First-principles data

Calculations on Bi$_{2}$MgO$_{6}$ (magnesium bismuthate) (space group P4$_{2}$/mnm) (ion: O, by: vacancy, charge: 0, directions: 1) with r2SCAN (on a learned potential's structures, which DFT didn't relax again where its forces were small, with any size correction from that potential's own relaxations) (remark: here with no correction for the supercell's size) yield an E$_{m}$(V_O) for the lowest-barrier path in a neutral cell of 1.33 eV.